Computed values

crystal & space group & system & theory & remark & result \\
\hline
SnHf$_{2}$S$_{6}$ & P$\bar{3}$m1 & - & M06-SX & - & theoretical smallest direct gap 2.850 eV \\
HgCdSTe & Cm & - & HSE06 & - & volume 30.2 Å³/atom \\
rocksalt CaO & Fm$\bar{3}$m & +2% biaxial (110) strain at constant perpendicular cell length & PET-OMat-S+D3(BJ) (machine-learned potential) & - & energy relative to the unstrained cell 9.157 meV/atom; mean in-plane stress, positive in tension 5.099 GPa \\
1T-SiTe$_{2}$ & P$\bar{3}$m1 & -1% axial strain in the [11$\bar{2}$0] direction & optB88-vdW & - & density of states within about 0.2 eV of the Fermi level 0.476 states/eV per atom; mean Fermi velocity 4.736 10⁵ m/s; energy relative to the unstrained cell 0.337 meV/atom; uniaxial stress, positive in tension -0.423 GPa \\
Cd$_{2}$AuHf & F$\bar{4}$3m & - & SevenNet-l3i5 (machine-learned potential) & - & shear modulus (Hill average) 16.46 GPa; Young's modulus (Hill average) 47.06 GPa; elastic constant C11 121.7 GPa; elastic constant C12 105.7 GPa; elastic constant C44 26.60 GPa; Poisson's ratio (Hill average) 0.429 \\
MgAu2SnSe3Te & Cm & - & HSE06 & - & theoretical band gap 0.45 eV \\
Ga$_{2}$CuLiSe$_{4}$ & I$\bar{4}$ & +0.75% axial strain in the [110] direction & PBEsol & - & lowest optical phonon at the zone centre (negative if imaginary) 62.98 cm⁻¹ \\
ordered Mg$_{0.6}$Cd$_{0.4}$O & C2/m & - & r2SCAN+D3(BJ)-ATM & - & formation energy -2.25 eV/atom \\
Pd$_{3}$NbMg$_{2}$ & P4/mmm & - & PBEsol & - & bulk modulus 132 GPa \\
RuPtW & P4/nmm & - & LDA & - & density of states within about 0.2 eV of the Fermi level 0.588 states/eV per atom \\
CrCu3Se4 & P-43m & - & PBEsol & - & density of states within about 0.4 eV of the Fermi level 0.333 states/eV per atom; spin polarisation near the Fermi level 92.14 %; shear modulus (Hill average) 18.41 GPa; Young's modulus (Hill average) 47.69 GPa; elastic constant C11 67.97 GPa; elastic constant C12 24.27 GPa \\
CSi$_{5}$ & Imm2 & - & r2SCAN & without LO-TO splitting & highest zone-center phonon frequency 753 cm-1 \\
FrRbK2OBr2 & I4mm & - & PET-MAD-S 1.6 (machine-learned potential) & - & bulk modulus 12 GPa \\
Cu$_{2}$SiSe$_{3}$ & Cmc2$_{1}$ & - & B3LYP & - & volume 22.2 Å³/atom \\
GaAl4Sb5 & I-4m2 & - & PBEsol & - & transverse speed of sound in a polycrystal 2.559 km/s; elastic Debye temperature 275.3 K \\
ordered TaGe$_{0.25}$Sn$_{0.75}$ & P$\bar{4}$3m & - & PET-OMat-S (machine-learned potential) & without LO-TO splitting & highest zone-center phonon frequency 240 cm-1 \\